{"formula": "BaCaTi2O6", "sg": "P4/mmm", "xc": "SevenNet-0 (machine-learned potential)", "enthalpy of mixing ΔH_mix from the Pm-3m end members BaTiO3 and CaTiO3 [meV atom⁻¹]": 11.83}
{"formula": "Ba3CaTi4O12", "sg": "Im-3m", "xc": "rigid-ion Morse (force field)", "remark": "doubtful: the cell and its end members may not have kept one structure", "enthalpy of mixing ΔH_mix from the Pm-3m end members BaTiO3 and CaTiO3 [meV atom⁻¹]": 9.393}